{"formula": "In (101) deposited on lithiophosphate-structured Li3PO4 (110)", "xc": "r2SCAN+rVV10", "vertical distance across the interface [Å]": 2.70}
{"formula": "Cu3Au (111) deposited on rhombohedral perovskite-structured LaAlO3 (10−10)", "xc": "r2SCAN+rVV10", "vertical distance across the interface [Å]": 1.92}
{"formula": "Ti (0001) deposited on rock salt-structured TiC (001)", "xc": "r2SCAN+rVV10", "vertical distance across the interface [Å]": 1.54}
{"formula": "Cd (0001) deposited on C (001) (diamond type)", "xc": "r2SCAN+rVV10", "vertical distance across the interface [Å]": 2.12}
{"formula": "Ir (111) deposited on rock salt-structured CaO (001)", "xc": "r2SCAN+rVV10", "vertical distance across the interface [Å]": 2.45}
{"formula": "CuPd (110) deposited on Al2O3 (100) (β-gallia type)", "xc": "r2SCAN+rVV10", "vertical distance across the interface [Å]": 2.40}
{"formula": "Pt3Sn (111) deposited on zircon-structured ZrSiO4 (101)", "xc": "r2SCAN+rVV10", "vertical distance across the interface [Å]": 2.24}
{"formula": "NiAl (110) deposited on Sr-ended orthorhombic perovskite-structured SrHfO3 (101)", "xc": "r2SCAN+rVV10", "vertical distance across the interface [Å]": 2.40}
{"formula": "Pt (001) deposited on zinc blende-structured BAs (110)", "xc": "r2SCAN+rVV10", "vertical distance across the interface [Å]": 1.70}
{"formula": "Cu (001) deposited on ilmenite-structured MgTiO3 (0001)", "xc": "r2SCAN+rVV10", "vertical distance across the interface [Å]": 2.10}
{"formula": "Pd(111) on YTaO4(−111) (M′-fergusonite structure)", "xc": "r2SCAN+rVV10", "vertical distance across the interface [Å]": 1.99}
{"formula": "Au(001) on Si3N4(10−10) (β-silicon nitride structure)", "xc": "r2SCAN+rVV10", "vertical distance across the interface [Å]": 2.03}